vacant O site in amorphous In–Ga oxide (In:Ga = 1:2) (180-atom sample no. 6) was studied in HSE06 hybrid DFT (remark: a learned potential made the glass; not checked against measurements; the RPA puts such levels lower in energy), where its E_C − ε(+2/0) with each charge state at its lowest-energy site equals -0.04 eV.